Calculated properties

r²SCAN gives Nb at the Σ7 (321)[-111] symmetric tilt grain boundary in bcc Mo (one solute atom per 0.93 nm²) (remark: this method missed its lab check) an E_seg,min (from a bulk Mo substitutional site, negative if bound) of -0.28 eV.